Q: What does GGA-PBEsol give for orthorhombic Ba4Ti3O10 (space group Cmce)?
A: The longest Ba bond length in the first coordination shell is 2.860 angstrom.

Q: What does r²SCAN give for Ba2Ni5Ge4 (space group C2/m) (+0.8% biaxial strain in the (010) plane)?
A: The longest Ba bond length in the first coordination shell is 4.115 angstrom and the strain perpendicular to the (010) plane is -0.393 %.

Task: estimate the GGA-PBEsol result for BaTiO3 (space group Amm2) (-2.4% biaxial strain in the (001) plane) (remark: doubtful).
Answer: longest Ba bond length in the first coordination shell 2.974 angstrom

Q: What does r²SCAN give for orthorhombic Ba2SrTi3O9 (space group Cmmm) (-2% isotropic strain within the (001) plane)?
A: The longest Ba bond length in the first coordination shell is 2.822 angstrom and the strain perpendicular to the (001) plane is 1.462 %.